Calculated properties

1. MnFePtNi (space group Pmmm): WC near-Fermi-level density of states (DOS, window half-width ≈ 0.2 eV) 1.136 states/eV per atom, spin polarization near E_F -33.92 %, largest atomic spin magnetic moment 3.259 Bohr magnetons
2. VWN2 (space group Amm2), uniaxially strained by +3% along [001], zero transverse strain: PBE near-Fermi-level density of states (DOS, window half-width ≈ 0.2 eV) 0.519 states/eV per atom
3. MnPtNi6 (space group Fm-3m), +1.5% uniaxial deformation along [001]: PBE near-Fermi-level density of states (DOS, window half-width ≈ 0.2 eV) 1.175 states/eV per atom, largest atomic spin magnetic moment 3.390 Bohr magnetons
4. ordered PtGe0.5Si0.5 (space group Pmn21), +1.5% uniaxial deformation along [010]: LDA near-Fermi-level density of states (DOS, window half-width ≈ 0.2 eV) 0.237 states/eV per atom
5. Cr2SSe (space group P4mm): rev-vdW-DF2 near-Fermi-level density of states (DOS, window half-width ≈ 0.2 eV) 0.744 states/eV per atom, ⟨v_F⟩ 2.370 10⁵ m/s, spin polarization near E_F 46.38 %, largest atomic spin magnetic moment 0.341 Bohr magnetons
6. FeGa2Se4 (space group I-42m): PBE near-Fermi-level density of states (DOS, window half-width ≈ 0.2 eV) 0.280 states/eV per atom, spin polarization near E_F -99.53 %, largest atomic spin magnetic moment 3.228 Bohr magnetons
7. Sr4In2PN (space group Amm2), +2% uniaxial strain along [100]: r²SCAN (remark: doubtful: the average over energy may be far from the value at the Fermi level itself, and can even change the other way) near-Fermi-level density of states (DOS, window half-width ≈ 0.2 eV) 0.468 states/eV per atom
8. VGeSi (space group I4mm), in the WGeSi lattice: LDA (VWN) near-Fermi-level density of states (DOS, window half-width ≈ 0.2 eV) 0.449 states/eV per atom, ⟨v_F⟩ 4.709 10⁵ m/s
9. HfTaTi2Si4 (space group Pmmm): PBEsol near-Fermi-level density of states (DOS, window half-width ≈ 0.2 eV) 0.557 states/eV per atom
10. CoNi3Al4 (space group P4/mmm), +1.5% (001) biaxial strain, out-of-plane dimension fixed: PBEsol near-Fermi-level density of states (DOS, window half-width ≈ 0.2 eV) 0.631 states/eV per atom, elastic strain energy 5.799 meV/atom, direction-averaged in-plane stress σ_ip (positive for tension) 5.268 GPa
11. In2GaS3 (space group Immm), +1.5% (001) biaxial strain, out-of-plane dimension fixed: PBEsol near-Fermi-level density of states (DOS, window half-width ≈ 0.2 eV) 0.311 states/eV per atom
12. NiSe (space group P42/mmc): LDA near-Fermi-level density of states (DOS, window half-width ≈ 0.2 eV) 0.528 states/eV per atom, ⟨v_F⟩ 2.239 10⁵ m/s